First-principles data

Task: estimate the transition-state theory on rev-vdW-DF2//r2SCAN+rVV10 (no better than guessing on published processes) result for the initial uptake of tetrakis(ethylmethylamido)hafnium with no inhibitor on bare Cu(111) versus hydroxylated wurtzite ZnO(0001), with 5.6 bridging OH per nm² (precursor at 10 Pa) (remark: this method missed its lab check on sticking probabilities; first steps on ideal surfaces, not a film's selectivity; this approach missed its lab check on selectivity; uptake on Cu(111) may be too high; uptake on ZnO may be too high).
Answer: log10 of the uptake rate on Cu(111) over that on ZnO (150 °C) 0.0, log10 of the uptake rate on Cu(111) over that on ZnO (250 °C) -0.4 and log10 of the uptake rate on Cu(111) over that on ZnO (350 °C) -1.5